Computed values

Within HSE06, MoMg$_{4}$TeO$_{10}$ (#38) (remark: doubtful: the cell and its end members may not have kept one structure) is found to have a Mg$_{2}$TeO$_{5}$–Mg$_{2}$MoO$_{5}$ mixing energy (Cmcm endmembers as reference) of 2.661 meV per atom.